DFT results

Calculations on intermetallic SrCa3Ag8Al8 (#107) with BEEF-vdW (remark: doubtful: it includes the strain energy of another functional's geometry) yield a mixing enthalpy with respect to P4/nmm SrAg2Al2 and P4/nmm CaAg2Al2 of 0.804 meV atom⁻¹.